Calculated properties

With LDA, we obtain for the tetragonal (P42/nmc) phase of Hf0.75Zr0.25O2 doped with Al on 12.5% of cation sites, with 3.12% of the O sites vacant for charge compensation (zero external stress, random alloy modelled by one Hf21Zr7Al4O62 SQS) (remark: the same calculation in r2SCAN+rVV10 missed its lab check; the tetragonal cell is distorted, and is tetragonal only on average) a ⟨ε^S⟩, static relative permittivity of 29.4, a lowest principal static κ at fixed strain of 18.9, an intermediate principal value of the clamped static dielectric tensor of 26.1 and a largest principal static dielectric constant at fixed strain of 43.3.
With scalar-relativistic ωB97M-V, we obtain for an isolated pair of neutral He and Sc atoms (lowest electronic state found, relative to the separate atoms) (remark: not checked against measurements) a two-body interaction energy at 0.6 Å separation of 79.26 eV, a two-body interaction energy at 0.7 Å separation of 51.06 eV, a two-body interaction energy at 0.8 Å separation of 34.39 eV, a two-body interaction energy at 0.9 Å separation of 23.46 eV, a two-body interaction energy at 1 Å separation of 15.91 eV and a two-body interaction energy at 1.1 Å separation of 10.68 eV.
With r2SCAN, we obtain for nonpolar layered hexagonal AlN in which the layers are held flat, zinc substitutes for 18.8% of the cations and 6.25% of the nitrogen sites are left empty to compensate (zero external stress, random alloy modelled by one Al39Zn9N45 SQS) (remark: the same calculation in HSE06 missed its lab check) a calculated energy gap (counting any defect levels) of 0.85 eV.
With r²SCAN-D4//ωB97X-D3(BJ), we obtain for the gas-phase dissociative electron attachment e⁻ + Co(EtCp)2 → Co(EtCp)⁻ + EtCp (remark: not checked against measurements) a 0 K thermochemical limit for the reaction of 3.06 eV.
Calculations on F in an interstitial position neighboring O in an interstitial position in c-elemental silicon (global-minimum configuration found for each charge state) with HSE06 yield a relaxation volume in charge state +1 with the Fermi level at the valence band maximum of 21.6 Å3, a V_rel (q = +1, EF = CBM) of 18.8 Å3, a min. slope of formation energy vs. (001) biaxial tensile strain across orientational variants of the defect, q = +1, EF = VBM of -171 meV/%, a max. slope of formation energy vs. (001) biaxial tensile strain across orientational variants of the defect, q = +1, EF = VBM of -158 meV/%, a minimum ∂E_form/∂ε over orientations, uniaxial tension along [110] with lateral relaxation, charge state +1, Fermi level at Ev of -143 meV/% and an upper limit over orientations of the formation energy vs. tensile strain slope, uniaxial stress along [110], charge +1, Fermi energy at the valence band edge of -5 meV/%.
Calculations on Al(CH3CH(CH2)CH3)2(Me-amd) adsorbed on Al-terminated RuAl(100) (Me-amd: N,N'-dimethylacetamidinate) with detailed balance with unit sticking on r²SCAN+rVV10//rev-vdW-DF2 (remark: the same calculation in rev-vdW-DF2 missed its lab check on binding energies) yield a log10 k_des (s⁻¹) at 200 °C of 1.2, a log10 k_des (s⁻¹) at 300 °C of 4.7 and a log10 k_des (s⁻¹) at 400 °C of 7.1.
Calculations on the formation of surface-bound ethylcyclopentadienyl and SiH2 from adsorbed cyclo[C(CH2CH3)(SiH2)CHCHCHCH] on the Si termination of NiSi2(111) with rev-vdW-DF2 (remark: this method missed its lab check) yield an activation barrier relative to the adsorbed reactant of 0.97 eV.
With r²SCAN+rVV10, we obtain for a free-standing (100) film of 7 cation layers cut from anatase (I41/amd) TiO2 (bare) (remark: not checked against measurements) a mean cation Bader charge QB in cation layer 1 from the surface, averaged over the upper and lower faces of 2.28 e, a mean cation Bader charge QB in cation layer 2 from the surface, averaged over the upper and lower faces of 2.33 e, a mean cation Bader charge QB in cation layer 3 from the surface, averaged over the upper and lower faces of 2.37 e and a mean cation Bader charge QB in cation layer 4 from the surface, averaged over the upper and lower faces of 2.36 e.